Simulation summary

Calculations on Li3MgHf8Zr4N16 (I4/mmm) (wavelength: 633, thickness: 10) with PBEsol yield a reflectance difference between polarizations at 633 nm of 4 points, a mean absorption cross section per unit volume of a small sphere in water at wavelengths from 400 to 700 nm of 6.7 μm² per μm³, a mean absorption cross section per unit volume of a small sphere in water at wavelengths from 700 to 1350 nm of 30.3 μm² per μm³ and a mean interband contribution to Im ε between 800 and 2500 nm of 0.3.
Calculations on Ca2YS3 (P-3m1) with r2SCAN yield a reflectance difference between polarizations at 633 nm of 28 points, a mean interband contribution to Im ε between 800 and 2500 nm of 5.4, a mean absorption cross section per unit volume of a small sphere in water at wavelengths from 700 to 1350 nm of 31.0 μm² per μm³ and a mean absorption cross section per unit volume of a small sphere in water at wavelengths from 400 to 700 nm of 8.1 μm² per μm³.
With r2SCAN, we obtain for tetragonal strontium iron molybdenum oxide (I4/m) a reflectance difference between polarizations at 633 nm of 1 points, a mean interband contribution to Im ε between 800 and 2500 nm of 0.3, a mean absorption cross section per unit volume of a small sphere in water at wavelengths from 700 to 1350 nm of 17.7 μm² per μm³ and a mean absorption cross section per unit volume of a small sphere in water at wavelengths from 400 to 700 nm of 2.0 μm² per μm³.
Calculations on Ti4Ge2N7 (R-3m) with r2SCAN+rVV10 yield a reflectance difference between polarizations at 633 nm of 17 points, a mean interband contribution to Im ε between 800 and 2500 nm of 20.7, a mean absorption cross section per unit volume of a small sphere in water at wavelengths from 700 to 1350 nm of 20.7 μm² per μm³ and a mean absorption cross section per unit volume of a small sphere in water at wavelengths from 400 to 700 nm of 16.6 μm² per μm³.
With r2SCAN, we obtain for La4Nb4W5O27 (P-3c1) (wavelength: 633, thickness: 10) a reflectance difference between polarizations at 633 nm of 4 points, a mean absorption cross section per unit volume of a small sphere in water at wavelengths from 400 to 700 nm of 19.4 μm² per μm³, a mean absorption cross section per unit volume of a small sphere in water at wavelengths from 700 to 1350 nm of 37.3 μm² per μm³ and a mean interband contribution to Im ε between 800 and 2500 nm of 4.4.
With r2SCAN+rVV10, we obtain for Ga4GeN5 (I-4) a reflectance difference between polarizations at 633 nm of 0 points, a mean interband contribution to Im ε between 800 and 2500 nm of 0.8, a mean absorption cross section per unit volume of a small sphere in water at wavelengths from 700 to 1350 nm of 39.4 μm² per μm³ and a mean absorption cross section per unit volume of a small sphere in water at wavelengths from 400 to 700 nm of 3.1 μm² per μm³.
With r2SCAN, we obtain for LiCaO (P4/nmm) a reflectance difference between polarizations at 633 nm of 22 points and an a* − b* of 24.
With r2SCAN, we obtain for KBaBi2O6 (Fm-3m) a reflectance difference between polarizations at 633 nm of 0 points and an a* − b* of 0.0.
Calculations on Ca2Nd2O3N (R-3m) with r2SCAN yield a reflectance difference between polarizations at 633 nm of 25 points, a mean interband contribution to Im ε between 800 and 2500 nm of 0.2, a mean absorption cross section per unit volume of a small sphere in water at wavelengths from 700 to 1350 nm of 24.7 μm² per μm³ and a mean absorption cross section per unit volume of a small sphere in water at wavelengths from 400 to 700 nm of 19.8 μm² per μm³.
Calculations on LiCuMn5Te8 (P-42m) (wavelength: 633, thickness: 10) with r2SCAN yield a reflectance difference between polarizations at 633 nm of 1 points, a mean absorption cross section per unit volume of a small sphere in water at wavelengths from 400 to 700 nm of 8.1 μm² per μm³, a mean absorption cross section per unit volume of a small sphere in water at wavelengths from 700 to 1350 nm of 26.9 μm² per μm³ and a mean interband contribution to Im ε between 800 and 2500 nm of 8.0.
Calculations on MgTi3N4 (Pm-3m) with r2SCAN yield a reflectance difference between polarizations at 633 nm of 0 points and an a* − b* of 14.
With r2SCAN, we obtain for orthorhombic SrNbO3 a reflectance difference between polarizations at 633 nm of 6 points.
Calculations on Cu21OTe16 (Pm) (wavelength: 633, thickness: 10) with r2SCAN yield a reflectance difference between polarizations at 633 nm of 8 points.
Calculations on NiAlSi (F-43m) with r2SCAN yield a reflectance difference between polarizations at 633 nm of 0 points, a mean interband contribution to Im ε between 800 and 2500 nm of 6.8, a mean absorption cross section per unit volume of a small sphere in water at wavelengths from 700 to 1350 nm of 4.7 μm² per μm³ and a mean absorption cross section per unit volume of a small sphere in water at wavelengths from 400 to 700 nm of 20.0 μm² per μm³.
Calculations on MgSc3CrZr3N8 (P2/m) with r2SCAN yield a reflectance difference between polarizations at 633 nm of 5 points.
Calculations on Bi2Hg3TaF12 (P-1) with r2SCAN+rVV10 yield a reflectance difference between polarizations at 633 nm of 80 points.